DFT results

Within r²SCAN+rVV10, a surface O atom (bonded to 4 Hf; 2.2 Å below the surface's top heavy atom; one of 6 alike) of clean (1̄11) face of HfO₂ in the monoclinic phase is found to have a distance from O to its nearest bonded Hf neighbour of 2.10 angstrom and a maximum O–Hf bond length of 2.33 angstrom. Within HSE06 on r²SCAN geometries, a Ga atom (bonded to 4 O; 3.45 Å from the defect) at interstitial H (charge -1; as H on metal; nearest metals Ga at 1.6 Å, In at 2.9 Å, Zn at 2.9 Å, In at 3.1 Å and Zn at 3.1 Å) in low-density amorphous InGaZnO₄ (4.75 g/cm³) (remark: such values missed their lab check; a learned potential made the glass; the structure isn't a minimum in HSE06; usually not the lowest form at this charge; includes a lasting rearrangement of the glass) is found to have a ⁷¹Ga NMR quadrupolar coupling parameter C_Q of -24.2 MHz. Within harmonic transition-state theory on optB88-vdW//rev-vdW-DF2, the reaction RuCp2* → Ru(Cp)* + (Cp)* on Ru(10-15) precovered with 1.8 (Cp) per nm² (1.69 nm² cell) (remark: the same calculation in rev-vdW-DF2 missed its lab check on clean surfaces' barriers; the barrier may be too high, as the path starts above the reactants' lowest state; may be too fast, as any rise to the separated fragments isn't counted) is found to have a log10 of the rate constant of the forward reaction in s⁻¹ at 200 °C of 6.8, a log10 of the rate constant of the forward reaction in s⁻¹ at 300 °C of 7.9, a log10 of the rate constant of the forward reaction in s⁻¹ at 400 °C of 8.6 and a base-10 logarithm of the reaction probability per incident gas molecule at 300 °C, if not blocked by the layer of 0.0. Within transition-state theory on optB88-vdW//r²SCAN+rVV10, the reaction C6H13S* + H2O → HexSH + OH* at a full inhibitor layer of hexanethiol (bound by HexSH → C6H13S* + ½ H2; 6.1 per nm²) on bare (111) face of copper (1.48 nm² periodic slab, gas held at 10 Pa) (remark: r2SCAN+rVV10 missed its lab check on layers' densities and losses; a higher saddle may lie on the way) is found to have a log10 of net reaction events per site per second at 150 °C, disregarding competing reactions of -14.8, a log10 of net reaction events per site per second at 250 °C, disregarding competing reactions of -10.7, a log10 of net reaction events per site per second at 350 °C, disregarding competing reactions of -8.5 and a log10 of net reaction events per site per second at 450 °C, disregarding competing reactions of -7.2. aqueous [Cd(C2H4O7P2)(H2O)4]²⁻ (distorted octahedral, singlet, ligand bound by 2 phosphoryl O, protonated at alcohol O; ligand, in any protonation state: 1-hydroxyethane-1,1-diphosphonate) was studied in ωB97M-V/SMD//B3LYP-D4 with no outer waters, where its energy of the highest occupied molecular orbital equals -9.085 eV, its LUMO energy (may be a diffuse state) equals 0.599 eV, its continuum solvation free energy ΔG_solv equals -1034.4 kJ mol⁻¹ and its dipole moment relative to the centre of mass equals 30.05 D. Ti interstitial impurity inside a free-standing trigonal-prismatic (2H) MoS₂ monolayer was studied in dielectric-dependent range-separated hybrid r²SCAN (remark: the same atoms are lower as another defect; such values missed their lab check), where its donor level (0/+1) above E_v equals 0.81 eV, its donor level (0/+1) below E_c equals 1.95 eV, its absolute (+1/0) transition level (vacuum level = 0) equals -5.85 eV, its acceptor level (-1/0) above E_v equals 1.99 eV, its acceptor level (-1/0) below E_c equals 0.77 eV and its absolute (0/-1) transition level (vacuum level = 0) equals -4.67 eV. Within scalar-relativistic r²SCAN, the vanadium–lanthanum neutral-atom pair in isolation (lowest-energy electronic solution found) is found to have an energy of the highest occupied orbital at an internuclear distance of 0.7 Å of -3.97 eV, an energy of the highest occupied orbital at an internuclear distance of 0.8 Å of -3.51 eV, an energy of the highest occupied orbital at an internuclear distance of 0.9 Å of -3.60 eV, an energy of the highest occupied orbital at an internuclear distance of 1 Å of -4.44 eV, an energy of the highest occupied orbital at an internuclear distance of 1.1 Å of -3.68 eV and an energy of the highest occupied orbital at an internuclear distance of 1.2 Å of -3.54 eV. Within harmonic transition-state theory on r²SCAN+rVV10//rev-vdW-DF2, the reaction Ti(N(CH3)2)2Cl2* + Si* → Ti(N(CH3)2)2Cl* + SiCl* on Si-terminated C54-TiSi2(111) (remark: the same calculation in rev-vdW-DF2 missed its lab check on barriers; the barrier may be too low, as DFT didn't follow the whole path) is found to have a log10 of the reverse rate coefficient in s⁻¹ per surface site at 300 °C, for unit coverages of the reacting species of 10.2. Sc₂Os₅B₄ (space group Pbam) (DFT-r2SCAN optimised structure, c_0 < a_0 < b_0) was studied in DFT (PBEsol), where its ⟨v_F⟩ equals 2.89 ×10⁵ m/s. Within DFT (r2SCAN), a single N-for-O substitution in an amorphous oxide with cation composition In:Ga:Zn = 4:1:1 (O site originally coordinated by three In at 2.04, 2.09 and 2.12 Å, Fermi level at the CBM, relative to ½N₂ and ½O₂) (remark: a learned potential made the glass; not checked against measurements, and a related check on crystals missed; one site in one model) is found to have a formation energy at charge +1 of 4.99 eV and a formation energy at charge -1 of 4.64 eV. Within RPBE, the (10-12)[1-210] symmetric tilt grain boundary in AlB2-type TiB2 (remark: not checked against measurements) is found to have a specific grain boundary energy of 3.203 J/m2. cleavage of the TaCl–OH bond in gas-phase TaCl(OH) was studied in CCSD(T)//ωB97X-D3(BJ) (remark: not checked against measurements; includes a large, rough spin-orbit shift; a ground state's spin is unsure), where its bond dissociation energy at 0 K equals 5.56 eV. Interstitial Si in α-Al2O3 (space group R-3c) (in the lowest form on its migration path) was studied in DFT (PBEsol) (remark: depends on the cell's size; a rival form or path lies close; not checked against measurements), where its relaxation volume for q = +4, E_F at the VBM equals 15.5 Å³ and its relaxation volume ΔV_rel of the +4 charge state, Fermi energy at the conduction band edge equals 48.2 Å³. An In atom (neighbours O at 2.04, 2.11, 2.14, 2.19 and 2.19 Å; nearest metal In at 3.11 Å; 2.82 Å from the defect) at interstitial H (charge 0; as H on metal; nearest metals Zn at 1.7 Å, In at 2.2 Å, In at 2.8 Å, In at 3.0 Å and Ga at 3.2 Å) in amorphous oxide with a metal composition of In:Ga:Zn = 10:1:1 was studied in DFT (r2SCAN) (remark: a learned potential made the glass; the structure isn't a minimum in HSE06; this method's Ga and In couplings were 30 to 70% too small in two measured radicals; the isotropic part lacks core polarization; this form is never the stable one in HSE06), where its isotropic part of the ¹¹⁵In hyperfine tensor equals -36.5 MHz, its smallest-magnitude principal value of the ¹¹⁵In hyperfine tensor equals -35.3 MHz, its ¹¹⁵In A-tensor principal value (middle by absolute value) equals -36.3 MHz and its ¹¹⁵In hyperfine coupling tensor principal component (largest in magnitude) equals -37.8 MHz. substitutional Ti on the Si site 0.6 Å below the Ni-terminated δ-Ni₂Si(100) surface (b < a < c setting) was studied in RPBE on rescaled rev-vdW-DF2 geometries (remark: the same calculation in rev-vdW-DF2 missed its lab check on pure metals), where its impurity segregation energy, E(this site) − E(same site type 3.5 Å deep) equals 0.24 eV. An Y vacancy in cubic yttrium oxide (space group Ia3̄) (charge +2, spin 3/2, on the Y site with 6 O at a mean 2.28 Å, about C2 symmetry, nucleus: O with 1 O at 1.32 Å and 2 Y at 2.57 to 2.62 Å, 3.67 Å from the atom with the most spin, mean of 2 alike) was studied in r²SCAN on HSE06 geometries (remark: the state is in doubt; the ground state is unsure; the sign means little, as η is near 1), where its electric quadrupole interaction constant eQV_zz/h of O-17 equals 14.7 MHz.